{"compound": "the product complex of the gas-phase ligand exchange MoO2Cl2 + Al(N(CH3)2)3 → MoO2(N(CH3)2)Cl + Al(N(CH3)2)2Cl", "system": "singlet", "method": "r2SCAN-D4//ωB97X-D3(BJ)", "remark": "not checked against measurements", "H_rel (298 K, separated reactants as zero) [kJ mol⁻¹]": -225.1}